{"compound": "non-crystalline HfO2 with 6.7 surface OH groups per square nanometer", "system": "GaCl3 adsorbed on a full inhibitor layer of (dimethylamino)trimethylsilane (bound by SiMe3(NMe2) + H* → SiC3H9* + C2H7N; 2.5 per nm²), 1.19 nm² supercell, gas pressure 10 Pa", "method": "transition-state theory on rev-vdW-DF2//r2SCAN+rVV10", "remark": "not checked against measurements; one patch of a glass that a learned potential made; with estimated vibrations", "log10 of the equilibrium fractional coverage by the intact molecule, ignoring reactions (250 °C)": -0.1}
{"compound": "clean TiN(100)", "system": "H2 adsorbed on a full inhibitor layer of benzotriazole (bound by benzotriazole → C6H4N3* + ½ H2; 5.0 per nm²), 1.78 nm² supercell, gas pressure 10 Pa", "method": "transition-state theory on optB88-vdW//r2SCAN+rVV10", "remark": "r2SCAN+rVV10 missed its lab check on layers' densities and losses", "log10 of the equilibrium fractional coverage by the intact molecule, ignoring reactions (250 °C)": -9.2}
{"compound": "amorphous SiO2 with a methylated surface, used as a model of SiOCH, having 2.8 Si-CH3 and 1.4 OH per square nanometer", "system": "tricarbonyl(trimethylenemethane)ruthenium adsorbed on a full inhibitor layer of 1,3-diisopropylimidazol-2-ylidene (bound by IiPr + H* → C9H17N2*; 0.7 per nm²), 1.45 nm² supercell, gas pressure 10 Pa", "method": "transition-state theory on rev-vdW-DF2//r2SCAN+rVV10", "remark": "not checked against measurements; one patch of a glass that a learned potential made; the slab may have a lower form; with estimated vibrations", "log10 of the equilibrium fractional coverage by the intact molecule, ignoring reactions (250 °C)": -9.5}
{"compound": "non-crystalline InGaZnO4 with 6.9 surface OH groups per square nanometer", "system": "bis(ethylcyclopentadienyl)ruthenium adsorbed on a full inhibitor layer of aniline (bound by aniline + OH* → C6H6N* + H2O; 4.3 per nm²), less one molecule per cell,, 1.16 nm² supercell, gas pressure 10 Pa", "method": "transition-state theory on r2SCAN+rVV10", "remark": "not checked against measurements; crowded by its periodic images; one patch of a glass that a learned potential made; the slab has a lower form; with estimated vibrations", "log10 of the equilibrium fractional coverage by the intact molecule, ignoring reactions (250 °C)": -6.8}